V2Al (I4/mmm, tetragonal)
functional: HSEsol+SOC
density of states within about 0.2 eV of the Fermi energy: 0.481 states/eV per atom
average vF: 4.642 10⁵ m/s

Si2CGe (Fmm2, orthorhombic), uniaxial strain ε = -2.4% along [001]
functional: r²SCAN
density of states within about 0.2 eV of the Fermi energy: 0.029 states/eV per atom
elastic strain energy: 5.261 meV atom⁻¹
uniaxial stress σ (positive in tension): -4.255 GPa